Compound & Symmetry & Case & Functional & Remark & Result \\
\hline
SiC & F-43m & O on Si's site at the extrinsic stacking fault on (111), charge 0 & DFT-r2SCAN & not checked against measurements & E_seg at the site nearest the fault plane, negative for binding 0.032 eV; segregation energy at the lowest-energy site near the fault (negative = bound) 0.003 eV; Δγ per 1% of sites (dilute random solution estimate) 1.5 mJ/m² \\
Ru & P6₃/mmc & Sc solute atom at an Ru lattice site near the I1 SF on (0001) & DFT-r2SCAN & not checked against measurements; the reference site may not be converged & E_seg at the site nearest the fault plane, negative for binding -0.381 eV \\